DFT results

CdI2-type magnesium iodide | HSE06@PBE | theoretical Eg (direct): 4.699 eV
valentinite (antimony trioxide), (001) slab, 5.4 Å thick layer | DFT (PBEsol) | ⟨dNN⟩: 1.991 angstrom | film thickness (nucleus to nucleus): 4.749 angstrom | minimum distance between any two atoms: 1.981 angstrom